Simulation summary

Compound	Space group	Case	Method	Surface formation energy [J/m^2]
Zr₂NiP	P2₁/m	(100)-oriented surface, spin polarization neglected	r2SCAN	2.02